Computed values

crystal  symmetry  functional  heat of formation [eV atom⁻¹]
Sc4BN5  No. 166  PBE  -1.18